Computed values

Compound	Space group	System	Method	V/N [A^3/atom]
CuRuAl2	#123	4:4 superlattice	GGA-PBEsol	13.1